First-principles data

formula, system, theory, remark, "standard deviation of the whole ESR pattern from In, Ga and H hyperfine splittings [mT]", "standard deviation of the whole ESR pattern from In, Ga and H hyperfine splittings (without the nucleus that adds most) [mT]", participation ratio of the spin (as a share of a cell of about 160 atoms)
amorphous InGaZnO_x (In/Ga/Zn molar ratio 1/1/4), "O vacancy (charge +1; the missing O was bonded to 2 In and 2 Zn; nearest metals In at 1.7 Å, Zn at 2.0 Å, Zn at 2.3 Å, Ga at 3.0 Å and In at 3.1 Å)", HSE06 on r²SCAN geometries, not checked against measurements; a learned potential made the glass; this form is never the stable one in HSE06, 267.1, 8.2, 0.056